[LC-ωPBE-D3(BJ)/SMD//B3LYP-D4 with no outer waters and a literature proton hydration energy] formation of the [Pd(OH)3(H2O)]⁻ anion by H⁺ release from aqueous [Pd(OH)2(H2O)2] (remark: the same calculation in ωB97M-V/SMD missed its lab check; the method's mean absolute error on like measurements is 4.1 log units): pKa (25 °C) = 11.6
[ωB97M-V/C-PCM//B3LYP-D4 with no outer waters and a literature proton hydration energy] aqueous-phase deprotonation reaction [FeCl(H2O)5]²⁺ → [FeCl(OH)(H2O)4]⁺ + H⁺ (remark: the same calculation in ωB97M-V/SMD missed its lab check): pKa (25 °C) = -9.2
[LC-ωPBE-D3(BJ)/SMD//B3LYP-D4 with no outer waters and a literature proton hydration energy] H⁺ release from aqueous [RuO2(OH)(H2O)2]⁺ to form dissolved [RuO(OH)4] (remark: the same calculation in ωB97M-V/SMD missed its lab check; the method's mean absolute error on like measurements is 4.1 log units; a closed shell was kept, though an open one is lower): pKa (25 °C) = -9.3
[ωB97M-V/C-PCM//B3LYP-D4 with no outer waters and a literature proton hydration energy] H⁺ release from aqueous [Sn(OH)3(H2O)3]⁺ to form dissolved [Sn(OH)4(H2O)2] (remark: the same calculation in ωB97M-V/SMD missed its lab check): pKa (25 °C) = -3.4
[LC-ωPBE-D3(BJ)/SMD//B3LYP-D4 with no outer waters and a literature proton hydration energy] reaction [In(NH3)3(H2O)3]³⁺ ⇌ [In(NH3)3(OH)(H2O)2]²⁺ + H⁺ in aqueous solution (remark: the same calculation in ωB97M-V/SMD missed its lab check; the method's mean absolute error on like measurements is 4.1 log units): pKa (25 °C) = 4.1
[ωB97M-V/SMD//B3LYP-D4 with no outer waters and a literature proton hydration energy] reaction [BiCl(H2O)7]²⁺ ⇌ [BiCl(OH)(H2O)4]⁺ + 2 H2O + H⁺ in aqueous solution (remark: this method missed its lab check; the method's mean absolute error on like measurements is 4.1 log units): pKa (25 °C) = -1.7, standard free energy of reaction (ΔG°_r, 25 °C) = -9.6 kJ mol⁻¹
[PBE0-D3(BJ)/SMD//B3LYP-D4 with 12 explicit outer waters] H⁺ release from aqueous [Ru(OH)3(H2O)3]⁺ to form dissolved [Ru(OH)4(H2O)2] (remark: the same calculation in ωB97M-V/SMD missed its lab check; the method's mean absolute error on like measurements is 2.2 log units): pKa (25 °C) = 1.5
[PBE0-D3(BJ)/SMD//B3LYP-D4 with 12 explicit outer waters] formation of the [Zr(O2)(OH)3(H2O)]⁻ anion by H⁺ release from aqueous [Zr(O2)(OH)2(H2O)2], ligand, in any protonation state: peroxide (remark: the same calculation in ωB97M-V/SMD missed its lab check; the method's mean absolute error on like measurements is 2.2 log units): pKa (25 °C) = 3.1
[PBE0-D3(BJ)/SMD//B3LYP-D4 with 12 explicit outer waters] H⁺ release from aqueous [Zn(C2HO4)(H2O)4]⁺ to form dissolved [Zn(C2O4)(H2O)4], ligand, in any protonation state: oxalate (remark: the same calculation in ωB97M-V/SMD missed its lab check; the method's mean absolute error on like measurements is 2.2 log units): pKa (25 °C) = -0.1
[r2SCAN-D4/SMD//B3LYP-D4 with no outer waters and a literature proton hydration energy] the aqueous equilibrium [Ni(C4H5O6)(H2O)4]⁺ + H2O ⇌ [Ni(C4H4O6)(H2O)5] + H⁺, ligand, in any protonation state: L-tartrate (remark: the same calculation in ωB97M-V/SMD missed its lab check; the method's mean absolute error on like measurements is 4.0 log units): pKa (25 °C) = 1.4
[r2SCAN-D4/SMD//B3LYP-D4 with 12 explicit outer waters] aqueous equilibrium [SiF2(OH)3]⁻ ⇌ [SiO2F2]²⁻ + H2O + H⁺ (remark: the same calculation in ωB97M-V/SMD missed its lab check; the method's mean absolute error on like measurements is 2.6 log units): pKa (25 °C) = 7.9
[LC-ωPBE-D3(BJ)/SMD//B3LYP-D4 with no outer waters and a literature proton hydration energy] formation of the [Ti(C3H2O4)(OH)3(H2O)]⁻ anion by H⁺ release from aqueous [TiO(C3H2O4)(H2O)3], ligand, in any protonation state: malonate (remark: the same calculation in ωB97M-V/SMD missed its lab check; the method's mean absolute error on like measurements is 4.1 log units): pKa (25 °C) = 3.7